Calculated properties

Q: What does BEEF-vdW give for a (110) film of Sc-Ru-Ir compound Sc2RuIr (t ≈ 9 Å, outermost Ir atoms replaced with Pt)?
A: The mean density of states in a window of roughly ±0.2 eV centred on E_F is 0.676 states/eV per atom.

Q: What does HSE06 give for Y2C electride(11-20) surface [R-3m] (thickness t = 10.7 Å)?
A: The mean density of states in a window of roughly ±0.2 eV centred on E_F is 0.632 states/eV per atom.

Q: What does PBEsol give for orthorhombic NiSbO2(1 1 0) surface [C2221] (thickness t = 8.8 Å)?
A: The mean density of states in a window of roughly ±0.2 eV centred on E_F is 0.181 states/eV per atom, the spin polarization around the Fermi energy is -78.80 % and the maximum local spin moment is 0.884 μB.

Task: estimate the PBEsol result for cubic La-Y-Ag-Cu compound LaYAgCu [F-43m].
Answer: mean density of states in a window of roughly ±0.2 eV centred on E_F 0.838 states/eV per atom, average electron speed at the Fermi level 3.569 10⁵ m/s, Voigt–Reuss–Hill shear modulus 21.39 GPa, VRH-averaged elastic modulus E 58.02 GPa, single-crystal elastic constant C11 91.24 GPa and single-crystal elastic constant C12 55.37 GPa

Q: What does HISS give for orthorhombic Mg-Pd-Al compound Mg2Pd5Al(1 0 0) surface [Pbam] (thickness t = 10.8 Å)?
A: The mean density of states in a window of roughly ±0.2 eV centred on E_F is 0.207 states/eV per atom.

Task: estimate the r2SCAN result for a (1 1 1) slab of cubic Ni2Si (nickel silicide) [Fm-3m] (thickness t = 9.1 Å).
Answer: mean density of states in a window of roughly ±0.2 eV centred on E_F 0.464 states/eV per atom

Q: What does PBEsol give for the (010) surface of MgPdGa [Pnma] (4.2 Å film) (remark: doubtful)?
A: The mean density of states in a window of roughly ±0.2 eV centred on E_F is 0.413 states/eV per atom.

Q: What does PBEsol give for orthorhombic Ru-Ir compound Ru3Ir [Pmmn]?
A: The mean density of states in a window of roughly ±0.2 eV centred on E_F is 0.809 states/eV per atom.

Task: estimate the LDA result for V5Mo2 [C2/m].
Answer: mean density of states in a window of roughly ±0.2 eV centred on E_F 1.196 states/eV per atom

Q: What does HSE06 give for a (110) film of Nb2IrPd (about 8 Å thick, with Ti for the outermost Nb)?
A: The mean density of states in a window of roughly ±0.2 eV centred on E_F is 0.598 states/eV per atom.

Q: What does PBEsol give for Pr2Pt2In [P4/mbm]?
A: The mean density of states in a window of roughly ±0.2 eV centred on E_F is 3.251 states/eV per atom, the spin polarization around the Fermi energy is 81.86 % and the maximum local spin moment is 1.915 μB.

Task: estimate the PBEsol result for ScRhSi3 [Cmmm].
Answer: mean density of states in a window of roughly ±0.2 eV centred on E_F 0.463 states/eV per atom, Voigt–Reuss–Hill shear modulus 53.05 GPa, VRH-averaged elastic modulus E 140.3 GPa, ν_H 0.323, aggregate compressional wave velocity V_P 6.532 km/s and transverse sound velocity v_t of the polycrystalline aggregate 3.343 km/s